DFT results

rev-vdW-DF2//r²SCAN+rVV10 gives the reaction O-H* + BBr3 → O-BBr2* + HBr (first ligand exchange) on low-cristobalite SiO2(101) with 4.9 single silanol groups per square nanometre (surface supercell of 1.63 nm²) (remark: r2SCAN+rVV10 missed its lab check on barriers) an activation barrier (from the adsorbed state) of 0.29 eV, a transition-state energy (relative to the separated reactants) of -0.39 eV, a reverse barrier (from the adsorbed products) of 0.65 eV and an overall barrier (largest rise from any state to a later one, desorption included) of 0.38 eV.
RPBE//r²SCAN+rVV10 predicts that the reaction SiH4(g) + H* → SiH3* + H2(g) (exchange with a surface group; the molecule's Si atom gives one of its own H atoms to the leaving group, and takes the surface's) at a surface Si atom on H-terminated Si(001)-(2×1) under +1.5% biaxial strain (surface supercell of 2.44 nm²) (remark: not checked against measurements) has an activation barrier (from the adsorbed state) of 2.21 eV, a transition-state energy (relative to the separated reactants) of 2.38 eV, a reverse barrier (from the adsorbed products) of 2.32 eV and an overall barrier (largest rise from any state to a later one, desorption included) of 2.38 eV.
RPBE//r²SCAN+rVV10 gives the etch step *Hf + *NH2 + HF(g) + NH3(g) → *Hf-F + NH3(g) + NH3(g) (HF turning NH2 into NH3, with NH3 as the proton's relay) on aminated monoclinic HfO2(001) with 3.8 nm⁻² of bridging NH2 and 3.8 nm⁻² of bridging OH (cell area 1.06 nm²) (remark: not checked against measurements; a lower path may exist; the surface is metastable, as it has a lower form) an activation barrier (from the adsorbed state) of 0.08 eV, a transition-state energy (relative to the separated reactants) of -0.30 eV and a reverse barrier (from the adsorbed products) of 0.94 eV.
RPBE//r²SCAN+rVV10 gives the reaction Ge (adatom) + Si (top layer) → Ge (top layer) + Si (adatom) (an adatom's exchange into the top layer) on clean Si(001)-(2×1) under −3.0% biaxial strain (surface supercell of 2.22 nm²) (remark: not checked against measurements; a spin crossing wasn't calculated; a structure isn't fully relaxed; its electronic state is in doubt) an activation barrier of 1.25 eV and a reverse barrier of 0.90 eV.
r²SCAN+rVV10 predicts that the reaction O-H* + AlCl3 → O-AlCl2* + HCl (first ligand exchange) on Ge(100)-2×1 covered by OH and H (one each per dimer), same-side OH arrangement along the dimer row (surface supercell of 1.28 nm²) (remark: this method missed its lab check on barriers) has an activation barrier (from the adsorbed state) of 0.89 eV, a transition-state energy (relative to the separated reactants) of -1.48 eV, a reverse barrier (from an intermediate) of 0.21 eV and an overall barrier (largest rise from any state to a later one, desorption included) of 1.12 eV.
ωB97M-V//r²SCAN+rVV10 predicts that the reaction O-H* + Ru(tmm)(CO)3 → O-Ru(CO)3(tmm·H)* (Ru(tmm)(CO)3 = tricarbonyl(trimethylenemethane)ruthenium) on β-Si3N4(0001) with mixed OH/NH termination (6.0 and 6.0 groups per nm², respectively) (supercell area of 1.50 nm²) (remark: r2SCAN+rVV10 missed its lab check on barriers; a lower path may exist; the slab has a lower form) has an activation barrier (from the adsorbed state) of 1.54 eV and a transition-state energy (relative to the separated reactants) of 0.83 eV.
rev-vdW-DF2//r²SCAN+rVV10 predicts that the reaction H* + H* → H2(g) (recombinative desorption) at the two atoms of one dimer (Ge-H and Sn-H) on H-covered Ge(001)-2×1 (surface supercell of 2.56 nm²) (remark: r2SCAN+rVV10 missed its lab check on barriers; a higher saddle may lie on the way; the surface rearranged as it relaxed) has an activation barrier of 1.54 eV and a reverse barrier (from the adsorbed products) of 0.99 eV.
r²SCAN+rVV10 gives the reaction SnCl4 → SnCl3* + Cl* on amorphous Al2O3 with 7.2 OH per 100 Å² of surface (supercell area of 1.11 nm²) (remark: this method missed its lab check on barriers; one patch of a glass that a learned potential made; other bonds change too; the slab has a lower form) an activation barrier (from the adsorbed state) of 0.56 eV and a transition-state energy (relative to the separated reactants) of -1.04 eV.